Within r²SCAN, Nb3PdB6 [Amm2] is found to have a net moment of 0.00 μB per atom.